Crystal, Space group, Case, Theory, Remark, Result
V4NiGa, No. 65, "(010)-oriented surface, 12.4 Å slab", DFT-r2SCAN, -, mean distance to the nearest neighbour 2.509 Å; distance between the film's outermost nuclei 10.49 Å; shortest distance between two atoms 2.502 Å
BaIrP, No. 64, "(110)-oriented surface, 9.1 Å slab", DFT-HSE06, doubtful, work function 2.89 eV
Sn3PtS6Se2, P3m1, "P substituting for Se (next to 3 Pt), 1 in 6", HSE06+D3(BJ), -, substitution energy 0.93 eV
TaPd5, P2/m, -, DFT-r2SCAN, -, density 12.96 g/cm³; mean distance to the nearest neighbour 2.725 Å; mean distance from Ta to its 12 nearest neighbours 2.755 Å
VMo4, No. 12, "(010)-oriented surface, 6.6 Å slab", DFT-r2SCAN, -, density of states within about 0.2 eV of the Fermi level 1.035 states/eV per atom
LiF, No. 225, "neutral fluorine vacancy, calculated in a cell of 32 atoms", PBEsol+D3, -, net spin moment of the cell 1 μB; largest spin moment on one atom 0.136 μB
PuNi5, P6/mmm, "Au substituting for Ni (6-fold site), 1 in 30", DFT-PBEsol, -, substitution energy 0.41 eV
BeCdSe2, Pna21, -, DFT-r2SCAN, -, volume 22.2 Å³/atom